Relaxed structures from a DFT study of the reaction SnH4(g) → SnH3* + H* (dissociative adsorption) at the two atoms of the upper terrace's last dimer (bare Si and bare Si) on clean Si(001)-2×1 with rebonded SB steps

They can include metastable forms and reference structures, such as a clean host or a free molecule. Learned potentials proposed many of the starting structures, and made any amorphous part.

A slab (H68Si204Sn), relaxed in r2SCAN+rVV10 with the first 128 atoms held:
273
Lattice="15.3748 0 0 0 30.7495 0 0 0 25" pbc="T T F"
H 1.922 0.789 6
H 5.766 0.789 6
H 9.609 0.789 6
H 13.453 0.789 6
H 1.922 3.055 6
H 5.766 3.055 6
H 9.609 3.055 6
H 13.453 3.055 6
H 1.922 4.633 6
H 5.766 4.633 6
H 9.609 4.633 6
H 13.453 4.633 6
H 1.922 6.899 6
H 5.766 6.899 6
H 9.609 6.899 6
H 13.453 6.899 6
H 1.922 8.476 6
H 5.766 8.476 6
H 9.609 8.476 6
H 13.453 8.476 6
H 1.922 10.742 6
H 5.766 10.742 6
H 9.609 10.742 6
H 13.453 10.742 6
H 1.922 12.32 6
H 5.766 12.32 6
H 9.609 12.32 6
H 13.453 12.32 6
H 1.922 14.586 6
H 5.766 14.586 6
H 9.609 14.586 6
H 13.453 14.586 6
H 1.922 16.164 6
H 5.766 16.164 6
H 9.609 16.164 6
H 13.453 16.164 6
H 1.922 18.43 6
H 5.766 18.43 6
H 9.609 18.43 6
H 13.453 18.43 6
H 1.922 20.007 6
H 5.766 20.007 6
H 9.609 20.007 6
H 13.453 20.007 6
H 1.922 22.273 6
H 5.766 22.273 6
H 9.609 22.273 6
H 13.453 22.273 6
H 1.922 23.851 6
H 5.766 23.851 6
H 9.609 23.851 6
H 13.453 23.851 6
H 1.922 26.117 6
H 5.766 26.117 6
H 9.609 26.117 6
H 13.453 26.117 6
H 1.922 27.695 6
H 5.766 27.695 6
H 9.609 27.695 6
H 13.453 27.695 6
H 1.922 29.961 6
H 5.766 29.961 6
H 9.609 29.961 6
H 13.453 29.961 6
Si 1.922 1.922 6.968
Si 5.766 1.922 6.968
Si 9.609 1.922 6.968
Si 13.453 1.922 6.968
Si 1.922 5.766 6.968
Si 5.766 5.766 6.968
Si 9.609 5.766 6.968
Si 13.453 5.766 6.968
Si 1.922 9.609 6.968
Si 5.766 9.609 6.968
Si 9.609 9.609 6.968
Si 13.453 9.609 6.968
Si 1.922 13.453 6.968
Si 5.766 13.453 6.968
Si 9.609 13.453 6.968
Si 13.453 13.453 6.968
Si 1.922 17.297 6.968
Si 5.766 17.297 6.968
Si 9.609 17.297 6.968
Si 13.453 17.297 6.968
Si 1.922 21.14 6.968
Si 5.766 21.14 6.968
Si 9.609 21.14 6.968
Si 13.453 21.14 6.968
Si 1.922 24.984 6.968
Si 5.766 24.984 6.968
Si 9.609 24.984 6.968
Si 13.453 24.984 6.968
Si 1.922 28.828 6.968
Si 5.766 28.828 6.968
Si 9.609 28.828 6.968
Si 13.453 28.828 6.968
Si 0 1.922 8.327
Si 3.844 1.922 8.327
Si 7.687 1.922 8.327
Si 11.531 1.922 8.327
Si 0 5.766 8.327
Si 3.844 5.766 8.327
Si 7.687 5.766 8.327
Si 11.531 5.766 8.327
Si 0 9.609 8.327
Si 3.844 9.609 8.327
Si 7.687 9.609 8.327
Si 11.531 9.609 8.327
Si 0 13.453 8.327
Si 3.844 13.453 8.327
Si 7.687 13.453 8.327
Si 11.531 13.453 8.327
Si 0 17.297 8.327
Si 3.844 17.297 8.327
Si 7.687 17.297 8.327
Si 11.531 17.297 8.327
Si 0 21.14 8.327
Si 3.844 21.14 8.327
Si 7.687 21.14 8.327
Si 11.531 21.14 8.327
Si 0 24.984 8.327
Si 3.844 24.984 8.327
Si 7.687 24.984 8.327
Si 11.531 24.984 8.327
Si 0 28.828 8.327
Si 3.844 28.828 8.327
Si 7.687 28.828 8.327
Si 11.531 28.828 8.327
Si -0.001 3.834 9.616
Si 7.687 3.834 9.615
Si 3.842 3.854 9.615
Si 11.53 3.854 9.615
Si 3.88 11.514 9.618
Si 7.679 11.525 9.61
Si 11.562 11.515 9.629
Si 15.373 11.53 9.619
Si 0.013 26.907 9.618
Si 3.891 26.923 9.619
Si 7.701 26.907 9.618
Si 11.578 26.923 9.619
Si 3.853 15.377 9.672
Si 7.657 15.375 9.668
Si 11.555 15.38 9.663
Si 15.348 15.377 9.668
Si 3.872 19.219 9.716
Si 7.658 19.217 9.712
Si 11.561 19.217 9.719
Si 15.341 19.217 9.712
Si 3.852 23.061 9.674
Si 7.652 23.063 9.671
Si 11.538 23.06 9.675
Si 15.339 23.063 9.671
Si 3.839 7.709 9.782
Si 7.688 7.705 9.797
Si 11.533 7.708 9.781
Si 15.37 7.707 9.799
Si 3.84 30.737 9.793
Si 7.685 30.724 9.783
Si 11.528 30.736 9.793
Si 15.372 30.724 9.783
Si 1.921 3.845 10.939
Si 5.764 3.843 10.938
Si 9.609 3.842 10.939
Si 13.451 3.846 10.939
Si 1.943 11.492 10.881
Si 9.606 11.472 10.883
Si 9.609 15.36 10.942
Si 1.955 26.945 10.887
Si 9.642 26.94 10.888
Si 5.792 11.571 10.971
Si 13.479 11.571 10.982
Si 1.91 15.358 10.965
Si 1.915 19.217 11.013
Si 9.605 19.204 11.018
Si 1.904 23.08 10.963
Si 9.59 23.071 10.966
Si 5.804 26.867 10.971
Si 13.49 26.866 10.97
Si 5.751 15.41 11.074
Si 13.447 15.416 11.073
Si 5.748 23.027 11.08
Si 13.434 23.024 11.08
Si 1.923 7.738 11.23
Si 5.758 7.746 11.226
Si 9.618 7.732 11.227
Si 13.442 7.76 11.238
Si 5.768 19.22 11.183
Si 13.455 19.213 11.191
Si 1.911 30.703 11.228
Si 5.768 30.688 11.226
Si 9.599 30.701 11.228
Si 13.455 30.688 11.226
Si 9.624 13.383 12.147
Si 1.923 13.386 12.2
Si 1.925 25.049 12.203
Si 9.616 25.043 12.204
Si 13.409 13.465 12.35
Si 9.602 17.25 12.311
Si 1.902 17.266 12.318
Si 1.9 21.171 12.311
Si 9.59 21.159 12.318
Si 5.738 13.457 12.356
Si 5.734 24.984 12.36
Si 13.423 24.983 12.357
Si 1.812 2.011 12.457
Si 5.866 2.003 12.454
Si 9.5 2.009 12.457
Si 13.554 2.003 12.454
Si 2.029 5.679 12.457
Si 5.656 5.683 12.456
Si 9.719 5.676 12.458
Si 13.343 5.688 12.456
Si 2.004 9.8 12.534
Si 9.729 9.784 12.54
Si 1.998 28.644 12.537
Si 9.687 28.643 12.538
Si 5.66 9.807 12.552
Si 13.338 9.823 12.578
Si 13.457 17.248 12.569
Si 5.769 17.256 12.552
Si 5.773 21.182 12.561
Si 13.465 21.178 12.56
Si 5.662 28.627 12.553
Si 13.349 28.625 12.552
Si 3.841 2.902 13.192
Si 11.529 2.9 13.192
Si 7.685 4.787 13.187
Si 15.371 4.791 13.187
Si 7.709 10.674 13.303
Si 15.367 10.705 13.35
Si 7.682 27.734 13.347
Si 15.368 27.731 13.348
Si 7.749 13.144 13.532
Si 3.802 12.939 13.607
Si 11.444 13.049 13.577
Si 0.028 13.163 13.563
Si 0.036 25.277 13.573
Si 7.726 25.277 13.57
Si 3.801 25.506 13.614
Si 11.489 25.492 13.615
Si 0.105 17.096 13.841
Si 3.744 17.127 13.806
Si 7.795 17.124 13.813
Si 11.42 17.078 13.807
Si 0.108 21.335 13.838
Si 3.74 21.316 13.798
Si 11.432 21.28 13.797
Si 7.792 21.352 13.838
Si 7.682 2.56 13.903
Si 15.369 2.562 13.902
Si 3.844 5.13 13.907
Si 11.532 5.128 13.908
Si 3.816 10.453 13.983
Si 11.504 10.524 14.004
Si 3.813 27.996 13.983
Si 11.502 27.988 13.983
Si 2.874 14.948 14.408
Si 2.866 23.496 14.404
Si 10.576 23.472 14.414
Si 2.905 19.222 14.543
Si 10.664 19.183 14.618
Si 8.437 19.227 14.739
Si 0.684 19.216 14.815
Si 8.418 15.018 14.924
Si 10.831 14.979 14.909
Si 0.654 15.017 15.02
Si 0.645 23.416 15.031
Si 8.351 23.42 15.02
H 7.902 15.006 16.325
Sn 11.714 15.097 17.325
H 13.427 15.115 17.281
H 11.161 16.528 18.083
H 11.191 13.746 18.236

A slab (H68Si204Sn), relaxed in r2SCAN+rVV10 with the first 128 atoms held:
273
Lattice="15.3748 0 0 0 30.7495 0 0 0 25" pbc="T T F"
H 1.922 0.789 6
H 5.766 0.789 6
H 9.609 0.789 6
H 13.453 0.789 6
H 1.922 3.055 6
H 5.766 3.055 6
H 9.609 3.055 6
H 13.453 3.055 6
H 1.922 4.633 6
H 5.766 4.633 6
H 9.609 4.633 6
H 13.453 4.633 6
H 1.922 6.899 6
H 5.766 6.899 6
H 9.609 6.899 6
H 13.453 6.899 6
H 1.922 8.476 6
H 5.766 8.476 6
H 9.609 8.476 6
H 13.453 8.476 6
H 1.922 10.742 6
H 5.766 10.742 6
H 9.609 10.742 6
H 13.453 10.742 6
H 1.922 12.32 6
H 5.766 12.32 6
H 9.609 12.32 6
H 13.453 12.32 6
H 1.922 14.586 6
H 5.766 14.586 6
H 9.609 14.586 6
H 13.453 14.586 6
H 1.922 16.164 6
H 5.766 16.164 6
H 9.609 16.164 6
H 13.453 16.164 6
H 1.922 18.43 6
H 5.766 18.43 6
H 9.609 18.43 6
H 13.453 18.43 6
H 1.922 20.007 6
H 5.766 20.007 6
H 9.609 20.007 6
H 13.453 20.007 6
H 1.922 22.273 6
H 5.766 22.273 6
H 9.609 22.273 6
H 13.453 22.273 6
H 1.922 23.851 6
H 5.766 23.851 6
H 9.609 23.851 6
H 13.453 23.851 6
H 1.922 26.117 6
H 5.766 26.117 6
H 9.609 26.117 6
H 13.453 26.117 6
H 1.922 27.695 6
H 5.766 27.695 6
H 9.609 27.695 6
H 13.453 27.695 6
H 1.922 29.961 6
H 5.766 29.961 6
H 9.609 29.961 6
H 13.453 29.961 6
Si 1.922 1.922 6.968
Si 5.766 1.922 6.968
Si 9.609 1.922 6.968
Si 13.453 1.922 6.968
Si 1.922 5.766 6.968
Si 5.766 5.766 6.968
Si 9.609 5.766 6.968
Si 13.453 5.766 6.968
Si 1.922 9.609 6.968
Si 5.766 9.609 6.968
Si 9.609 9.609 6.968
Si 13.453 9.609 6.968
Si 1.922 13.453 6.968
Si 5.766 13.453 6.968
Si 9.609 13.453 6.968
Si 13.453 13.453 6.968
Si 1.922 17.297 6.968
Si 5.766 17.297 6.968
Si 9.609 17.297 6.968
Si 13.453 17.297 6.968
Si 1.922 21.14 6.968
Si 5.766 21.14 6.968
Si 9.609 21.14 6.968
Si 13.453 21.14 6.968
Si 1.922 24.984 6.968
Si 5.766 24.984 6.968
Si 9.609 24.984 6.968
Si 13.453 24.984 6.968
Si 1.922 28.828 6.968
Si 5.766 28.828 6.968
Si 9.609 28.828 6.968
Si 13.453 28.828 6.968
Si 0 1.922 8.327
Si 3.844 1.922 8.327
Si 7.687 1.922 8.327
Si 11.531 1.922 8.327
Si 0 5.766 8.327
Si 3.844 5.766 8.327
Si 7.687 5.766 8.327
Si 11.531 5.766 8.327
Si 0 9.609 8.327
Si 3.844 9.609 8.327
Si 7.687 9.609 8.327
Si 11.531 9.609 8.327
Si 0 13.453 8.327
Si 3.844 13.453 8.327
Si 7.687 13.453 8.327
Si 11.531 13.453 8.327
Si 0 17.297 8.327
Si 3.844 17.297 8.327
Si 7.687 17.297 8.327
Si 11.531 17.297 8.327
Si 0 21.14 8.327
Si 3.844 21.14 8.327
Si 7.687 21.14 8.327
Si 11.531 21.14 8.327
Si 0 24.984 8.327
Si 3.844 24.984 8.327
Si 7.687 24.984 8.327
Si 11.531 24.984 8.327
Si 0 28.828 8.327
Si 3.844 28.828 8.327
Si 7.687 28.828 8.327
Si 11.531 28.828 8.327
Si 7.685 3.833 9.615
Si 15.373 3.834 9.617
Si 3.843 3.854 9.615
Si 11.528 3.853 9.616
Si 0.021 11.529 9.624
Si 3.878 11.516 9.621
Si 7.679 11.526 9.611
Si 11.557 11.52 9.602
Si 0.013 26.908 9.618
Si 3.891 26.923 9.618
Si 7.701 26.907 9.618
Si 11.579 26.923 9.618
Si 3.86 15.374 9.679
Si 7.659 15.374 9.675
Si 11.541 15.375 9.674
Si 15.344 15.374 9.674
Si 3.874 19.218 9.716
Si 7.656 19.218 9.711
Si 11.559 19.218 9.717
Si 15.341 19.218 9.711
Si 3.853 23.061 9.674
Si 7.652 23.063 9.671
Si 11.542 23.061 9.673
Si 15.341 23.063 9.671
Si 0.007 7.704 9.794
Si 3.849 7.713 9.788
Si 7.681 7.703 9.795
Si 11.524 7.71 9.782
Si 3.84 30.736 9.793
Si 7.684 30.724 9.783
Si 11.527 30.736 9.793
Si 15.372 30.724 9.783
Si 1.921 3.844 10.938
Si 5.764 3.846 10.941
Si 9.607 3.837 10.939
Si 13.45 3.844 10.939
Si 1.952 11.499 10.921
Si 9.626 11.454 10.854
Si 13.472 11.577 10.932
Si 1.955 26.945 10.887
Si 9.643 26.943 10.886
Si 5.78 11.551 10.956
Si 9.6 15.341 10.971
Si 1.91 15.355 10.966
Si 1.916 19.219 11.011
Si 9.603 19.213 11.016
Si 1.907 23.08 10.964
Si 9.594 23.079 10.96
Si 5.803 26.868 10.97
Si 13.491 26.869 10.97
Si 5.758 15.396 11.09
Si 13.437 15.414 11.08
Si 5.748 23.027 11.081
Si 13.437 23.029 11.079
Si 1.929 7.735 11.236
Si 9.608 7.724 11.23
Si 13.448 7.734 11.215
Si 5.763 7.768 11.242
Si 5.768 19.219 11.185
Si 13.452 19.22 11.187
Si 1.911 30.703 11.228
Si 5.767 30.688 11.226
Si 9.598 30.7 11.228
Si 13.454 30.688 11.226
Si 9.596 13.345 12.169
Si 1.937 13.4 12.235
Si 1.926 25.05 12.204
Si 9.61 25.047 12.203
Si 13.431 13.443 12.345
Si 1.904 17.266 12.31
Si 9.595 17.253 12.323
Si 1.901 21.171 12.313
Si 9.586 21.171 12.309
Si 5.763 13.426 12.356
Si 5.733 24.986 12.357
Si 13.421 24.987 12.357
Si 1.813 2.011 12.457
Si 5.866 2.002 12.454
Si 9.497 2.006 12.46
Si 13.551 2.003 12.454
Si 2.032 5.675 12.46
Si 5.66 5.691 12.454
Si 9.713 5.669 12.457
Si 13.343 5.681 12.462
Si 5.721 9.846 12.543
Si 9.593 9.799 12.498
Si 13.429 9.819 12.493
Si 1.998 28.645 12.538
Si 9.685 28.642 12.537
Si 2.023 9.78 12.58
Si 5.775 17.254 12.558
Si 13.461 17.257 12.565
Si 5.777 21.181 12.561
Si 13.462 21.185 12.559
Si 5.66 28.628 12.553
Si 13.347 28.628 12.553
Si 3.842 2.902 13.193
Si 11.525 2.9 13.195
Si -0.001 4.788 13.191
Si 7.681 4.781 13.19
Si 7.679 27.731 13.347
Si 15.367 27.735 13.348
Si 0.037 10.701 13.413
Si 3.83 12.925 13.625
Si 11.472 12.991 13.575
Si 0.033 13.148 13.581
Si 7.743 13.062 13.579
Si 0.036 25.279 13.571
Si 7.722 25.279 13.572
Si 3.801 25.506 13.614
Si 11.489 25.512 13.613
Si 11.503 10.52 13.723
Si 7.684 10.566 13.717
Si 0.109 17.111 13.833
Si 3.745 17.125 13.797
Si 7.791 17.133 13.846
Si 11.434 17.15 13.82
Si 0.106 21.335 13.837
Si 3.744 21.312 13.799
Si 7.796 21.341 13.838
Si 11.429 21.334 13.794
Si 7.679 2.553 13.906
Si 15.368 2.559 13.899
Si 3.849 5.13 13.906
Si 11.527 5.129 13.911
Si 3.865 10.439 13.95
Si 3.813 27.996 13.985
Si 11.499 27.999 13.986
Si 2.899 14.935 14.403
Si 2.874 23.493 14.406
Si 10.548 23.508 14.402
Si 10.563 14.997 14.465
Si 2.904 19.218 14.542
Si 10.586 19.247 14.542
Si 0.684 19.222 14.824
Si 8.343 15.012 14.906
Si 8.368 19.238 14.852
Si 0.664 15.023 14.995
Si 0.651 23.416 15.021
Si 8.327 23.422 15.04
H 7.724 10.069 15.124
H 12.701 8.195 16.057
Sn 11.675 9.565 16.111
H 10.148 9.097 16.72
H 12.366 10.725 17.161

A slab (H68Si204Sn), relaxed in r2SCAN+rVV10 with the first 128 atoms held:
273
Lattice="15.3748 0 0 0 30.7495 0 0 0 25" pbc="T T F"
H 1.922 0.789 6
H 5.766 0.789 6
H 9.609 0.789 6
H 13.453 0.789 6
H 1.922 3.055 6
H 5.766 3.055 6
H 9.609 3.055 6
H 13.453 3.055 6
H 1.922 4.633 6
H 5.766 4.633 6
H 9.609 4.633 6
H 13.453 4.633 6
H 1.922 6.899 6
H 5.766 6.899 6
H 9.609 6.899 6
H 13.453 6.899 6
H 1.922 8.476 6
H 5.766 8.476 6
H 9.609 8.476 6
H 13.453 8.476 6
H 1.922 10.742 6
H 5.766 10.742 6
H 9.609 10.742 6
H 13.453 10.742 6
H 1.922 12.32 6
H 5.766 12.32 6
H 9.609 12.32 6
H 13.453 12.32 6
H 1.922 14.586 6
H 5.766 14.586 6
H 9.609 14.586 6
H 13.453 14.586 6
H 1.922 16.164 6
H 5.766 16.164 6
H 9.609 16.164 6
H 13.453 16.164 6
H 1.922 18.43 6
H 5.766 18.43 6
H 9.609 18.43 6
H 13.453 18.43 6
H 1.922 20.007 6
H 5.766 20.007 6
H 9.609 20.007 6
H 13.453 20.007 6
H 1.922 22.273 6
H 5.766 22.273 6
H 9.609 22.273 6
H 13.453 22.273 6
H 1.922 23.851 6
H 5.766 23.851 6
H 9.609 23.851 6
H 13.453 23.851 6
H 1.922 26.117 6
H 5.766 26.117 6
H 9.609 26.117 6
H 13.453 26.117 6
H 1.922 27.695 6
H 5.766 27.695 6
H 9.609 27.695 6
H 13.453 27.695 6
H 1.922 29.961 6
H 5.766 29.961 6
H 9.609 29.961 6
H 13.453 29.961 6
Si 1.922 1.922 6.968
Si 5.766 1.922 6.968
Si 9.609 1.922 6.968
Si 13.453 1.922 6.968
Si 1.922 5.766 6.968
Si 5.766 5.766 6.968
Si 9.609 5.766 6.968
Si 13.453 5.766 6.968
Si 1.922 9.609 6.968
Si 5.766 9.609 6.968
Si 9.609 9.609 6.968
Si 13.453 9.609 6.968
Si 1.922 13.453 6.968
Si 5.766 13.453 6.968
Si 9.609 13.453 6.968
Si 13.453 13.453 6.968
Si 1.922 17.297 6.968
Si 5.766 17.297 6.968
Si 9.609 17.297 6.968
Si 13.453 17.297 6.968
Si 1.922 21.14 6.968
Si 5.766 21.14 6.968
Si 9.609 21.14 6.968
Si 13.453 21.14 6.968
Si 1.922 24.984 6.968
Si 5.766 24.984 6.968
Si 9.609 24.984 6.968
Si 13.453 24.984 6.968
Si 1.922 28.828 6.968
Si 5.766 28.828 6.968
Si 9.609 28.828 6.968
Si 13.453 28.828 6.968
Si 0 1.922 8.327
Si 3.844 1.922 8.327
Si 7.687 1.922 8.327
Si 11.531 1.922 8.327
Si 0 5.766 8.327
Si 3.844 5.766 8.327
Si 7.687 5.766 8.327
Si 11.531 5.766 8.327
Si 0 9.609 8.327
Si 3.844 9.609 8.327
Si 7.687 9.609 8.327
Si 11.531 9.609 8.327
Si 0 13.453 8.327
Si 3.844 13.453 8.327
Si 7.687 13.453 8.327
Si 11.531 13.453 8.327
Si 0 17.297 8.327
Si 3.844 17.297 8.327
Si 7.687 17.297 8.327
Si 11.531 17.297 8.327
Si 0 21.14 8.327
Si 3.844 21.14 8.327
Si 7.687 21.14 8.327
Si 11.531 21.14 8.327
Si 0 24.984 8.327
Si 3.844 24.984 8.327
Si 7.687 24.984 8.327
Si 11.531 24.984 8.327
Si 0 28.828 8.327
Si 3.844 28.828 8.327
Si 7.687 28.828 8.327
Si 11.531 28.828 8.327
Si -0.001 3.834 9.616
Si 7.687 3.834 9.616
Si 3.843 3.854 9.615
Si 11.529 3.854 9.614
Si 0.009 11.54 9.637
Si 3.88 11.527 9.627
Si 7.698 11.523 9.603
Si 11.575 11.511 9.624
Si 0.01 26.908 9.619
Si 3.888 26.922 9.621
Si 7.698 26.907 9.618
Si 11.576 26.922 9.619
Si 3.869 15.373 9.662
Si 7.663 15.372 9.668
Si 11.537 15.378 9.673
Si 15.325 15.374 9.661
Si 3.875 19.218 9.717
Si 7.663 19.217 9.709
Si 11.554 19.217 9.714
Si 15.33 19.218 9.71
Si 3.853 23.059 9.673
Si 7.653 23.062 9.671
Si 11.537 23.058 9.677
Si 15.339 23.061 9.675
Si 3.847 7.71 9.781
Si 7.69 7.704 9.794
Si 11.527 7.709 9.782
Si 15.368 7.706 9.797
Si 3.841 30.736 9.793
Si 7.685 30.724 9.784
Si 11.528 30.736 9.793
Si 15.373 30.724 9.784
Si 1.922 3.848 10.938
Si 5.764 3.844 10.939
Si 9.609 3.843 10.94
Si 13.451 3.843 10.938
Si 1.957 11.534 10.929
Si 9.625 11.474 10.877
Si 5.805 11.56 10.948
Si 1.906 15.382 10.915
Si 1.95 26.944 10.89
Si 9.64 26.941 10.887
Si 13.483 11.574 10.995
Si 9.598 15.354 10.97
Si 1.908 19.225 11.003
Si 9.605 19.198 11.019
Si 1.908 23.075 10.966
Si 9.589 23.071 10.969
Si 5.801 26.864 10.972
Si 13.488 26.863 10.972
Si 5.758 15.403 11.07
Si 13.431 15.412 11.082
Si 5.748 23.022 11.078
Si 13.434 23.017 11.085
Si 1.925 7.739 11.219
Si 9.612 7.737 11.231
Si 13.438 7.749 11.235
Si 5.765 7.751 11.226
Si 5.776 19.213 11.177
Si 13.442 19.209 11.184
Si 1.912 30.702 11.229
Si 5.768 30.686 11.227
Si 9.599 30.7 11.228
Si 13.456 30.686 11.227
Si 9.604 13.364 12.164
Si 1.934 25.045 12.204
Si 9.615 25.044 12.203
Si 5.787 13.436 12.334
Si 1.909 13.478 12.255
Si 1.89 17.266 12.278
Si 9.58 17.257 12.332
Si 1.903 21.169 12.322
Si 9.588 21.153 12.315
Si 13.365 13.464 12.365
Si 5.738 24.98 12.358
Si 13.415 24.979 12.358
Si 1.814 2.013 12.456
Si 5.866 2.003 12.454
Si 9.5 2.008 12.457
Si 13.553 2.002 12.454
Si 2.029 5.683 12.457
Si 5.659 5.687 12.454
Si 9.718 5.678 12.457
Si 13.341 5.682 12.457
Si 2.024 9.798 12.533
Si 5.681 9.818 12.54
Si 9.704 9.794 12.537
Si 5.803 17.247 12.54
Si 2.002 28.644 12.544
Si 9.688 28.642 12.537
Si 13.319 9.801 12.582
Si 13.427 17.254 12.567
Si 5.78 21.172 12.552
Si 13.453 21.166 12.563
Si 5.664 28.624 12.554
Si 13.351 28.624 12.554
Si 3.842 2.905 13.192
Si 11.528 2.901 13.193
Si 7.686 4.788 13.187
Si 15.371 4.791 13.187
Si 7.706 10.738 13.328
Si 15.361 10.651 13.334
Si 7.684 27.728 13.347
Si 15.371 27.737 13.354
Si 3.875 12.864 13.594
Si 11.412 13.043 13.609
Si 15.356 13.106 13.557
Si 7.755 13.182 13.583
Si 0.035 25.272 13.562
Si 7.728 25.274 13.574
Si 3.803 25.484 13.614
Si 11.484 25.489 13.619
Si 3.757 17.055 13.732
Si 7.79 17.017 13.847
Si 11.399 17.094 13.818
Si 0.094 17.168 13.803
Si 0.101 21.288 13.842
Si 3.753 21.264 13.801
Si 7.791 21.34 13.836
Si 11.421 21.266 13.802
Si 7.682 2.56 13.9
Si 15.37 2.563 13.898
Si 3.845 5.135 13.905
Si 11.53 5.13 13.91
Si 3.834 10.409 13.996
Si 11.485 10.512 13.987
Si 3.819 27.986 13.987
Si 11.502 27.986 13.981
Si 2.946 14.847 14.337
Si 2.9 23.452 14.41
Si 10.572 23.464 14.411
Si 2.882 19.146 14.503
Si 8.431 19.182 14.643
Si 10.664 19.184 14.647
Si 10.649 14.989 14.839
Si 0.56 15.026 14.892
Si 0.674 19.204 14.928
Si 0.672 23.385 14.956
Si 8.348 23.413 15.022
Si 8.237 14.986 15.199
H 11.16 15.028 16.304
Sn 13.282 15.153 16.258
H 0.626 15.093 16.396
H 13.073 16.555 17.292
H 13.176 13.903 17.482
